{"compound": "titanium carbide", "space_group": "#225", "system": "P interstitial migration, P on the C sublattice in equilibrium, displaced C ejected, ambient 1 bar of P2, dilute-limit, compound formation neglected", "method": "PBEsol + harmonic transition-state theory on rescaled r²SCAN geometries and vibrations", "remark": "not checked against measurements; the lowest interstitial has a host atom off its site, which may take a high barrier to reach; in the undisturbed crystal it would dissolve less, bind to vacancies more strongly and perhaps move faster; a lower path may have been missed; reaching this path from the most stable site may cost more", "log10 of the permeability in atoms/(m s) (100 °C)": -68.8, "log10 of the permeability in atoms/(m s) (400 °C)": -30.2, "log10 of the permeability in atoms/(m s) (800 °C)": -12.3}
{"compound": "SiCl4 adsorbed on Co/Si-terminated CoSi(100) precovered with 1.9 (Cp) per nm²", "system": "1.56 nm² cell", "method": "optB88-vdW//rev-vdW-DF2", "remark": "the same calculation in rev-vdW-DF2 missed its lab check on clean surfaces; the clean surface's cell may differ in width", "change in adsorption energy from the clean surface (positive if weaker) [eV]": -0.12}
{"compound": "amorphous mixed oxide of indium, gallium and zinc in the atomic proportions 3:1:2", "system": "O atom (bonded to 2 In and 2 Zn; 3.84 Å from the defect) at interstitial H (charge +1; as a hydroxyl; nearest metals In at 2.5 Å, Ga at 2.5 Å, In at 2.6 Å, In at 2.7 Å and Zn at 2.8 Å)", "method": "LAK on r²SCAN geometries", "remark": "such values missed their lab check; a learned potential made the glass", "quadrupole coupling C_Q of ¹⁷O [MHz]": -2.20}
{"compound": "amorphous-phase In2O3", "system": "In atom (bonded to 6 O; 3.68 Å from the defect) at an O vacancy (charge +2; the missing O was bonded to 3 In; nearest metals In at 2.2 Å, In at 2.4 Å, In at 2.6 Å, In at 3.0 Å and In at 3.4 Å)", "method": "LAK on r²SCAN geometries", "remark": "such values missed their lab check, which had only other elements; a learned potential made the glass", "quadrupole coupling C_Q of ¹¹⁵In [MHz]": -373}
{"compound": "amorphous mixed oxide of indium, gallium and zinc in the atomic proportions 4:1:1", "system": "O atom (bonded to 3 In and 1 Ga at 1.87 to 2.41 Å), defect-free quenched configuration #6", "method": "r²SCAN with semicore states", "remark": "such values missed their lab check; a learned potential made the glass", "quadrupole coupling C_Q of ¹⁷O [MHz]": 3.33}
{"compound": "extra H atom at an interstitial site near the amorphous La2O3/amorphous SiO2 interface", "system": "within amorphous SiO2, 2.4 Å off interface 1, attached to 1 O in charge state q = +1, to 1 Si in charge state q = -1", "method": "TASK", "remark": "one site in one model; shallow levels aren't counted; includes a wider rearrangement of the stack", "stable charge with the Fermi level at the VBM of amorphous La2O3 [e]": 1, "stable charge with the Fermi level at the CBM of amorphous La2O3 [e]": -1}
{"compound": "sinoite (disilicon dinitride oxide)", "system": "N_O–Al_Si complex, charge-state-specific ground-state geometry", "method": "r2SCAN meta-GGA", "remark": "the pair may not be bound; not checked against measurements", "relaxation volume (charge -2, Fermi level at the valence band top) [Å³]": 12.9, "relaxation volume (charge -2, Fermi level at the conduction band bottom) [Å³]": -8.4, "slope of the formation energy with tensile biaxial strain in the (001) plane (charge -2, Fermi level at the valence band top) [meV/%]": -223, "slope of the formation energy with tensile strain under uniaxial stress along [100] (charge -2, Fermi level at the valence band top) [meV/%]": -148}
{"compound": "cobalt aluminide", "space_group": "#221", "system": "cleavage fracture on (111) planes, cleaved between atomic layers 0.81 Å apart, one surface Al-terminated and the other Co-terminated", "method": "PBEsol on rescaled r²SCAN geometries", "remark": "not checked against measurements", "relaxed work of separation (both faces together, in the 1×1 cell) [J/m²]": 5.99}